Simulation summary

hydroxylated monoclinic HfO2(-111), with 2.3 terminal OH and 2.3 bridging OH per nm², band of the antisymmetric deformation of CH3 bonded to In (4 modes per cell) at the reacting site after the step O-H* + InMe3 → O-InMe2* + CH4, 1.3 nm² cell / r²SCAN+rVV10 (remark: such values missed their lab check in r2SCAN+rVV10; noisy force constants; the product may have lower forms) / intensity-weighted mean harmonic frequency 1437 cm^-1 / harmonic frequency of the deuterated isotopologue (D replacing H) 1040 cm^-1
Rh(100): cyclo[CH(CH2CH3)CH2CH2CH2CH2]* → cyclo[C(CH2CH3)CH2CH2CH2CH2]* + H* / rev-vdW-DF2 (remark: this method missed its lab check) / activation barrier relative to the adsorbed reactant 0.66 eV / apparent activation barrier, referenced to the gas-phase reactant -0.22 eV
a free-standing (111) film of 10 cation layers cut from polar orthorhombic (Pca21) Hf0.5Zr0.5O2, polar axis c, Hf and Zr in alternate planes, with 1 × (OH⁻ added on the positive face and H⁺ added on the negative face) per 45 Å² cell / r²SCAN+rVV10 (remark: not checked against measurements) / surface stress f_xx (x along the 7.14 Å cell edge, tensile > 0) 5.60 N/m / surface stress perpendicular to the 7.14 Å cell edge (tensile positive) 3.05 N/m / shear surface stress along the 7.14 Å cell edge (absolute value) 0.15 N/m
aqueous-phase [Sn(C2H6O7P2)(OH)(H2O)]−, distorted seesaw, singlet, ligand bound by 2 phosphoryl O, protonated at alcohol O and phosphoryl O ×2; ligand, in any protonation state: 1-hydroxyethane-1,1-diphosphonate / ωB97M-V/SMD//B3LYP-D4 with no outer waters / HOMO eigenvalue -9.432 eV / lowest unoccupied MO energy (orbital may be spatially diffuse) 0.799 eV / solvation energy from a continuum solvent model -332.6 kJ/mol / dipole moment μ about the centre of mass 18.20 D